DFT results

- CdGeN2, (11-20) film, about 8 Å thick (on the ordered crystal's own axes), with Pb for the outermost Cd: LDA calculated band gap 0.50 eV
- CsScCl3 in Pm-3m, no. 221: GGA-PBEsol calculated band gap 0.00 eV
- In6AlGaP2Sb6 in Imm2, no. 44: MS2 calculated band gap 0.00 eV
- CdBeSeTe in P3m1, (11-20) surface, 8.3 Å film: PBE0@PBE calculated band gap 3.27 eV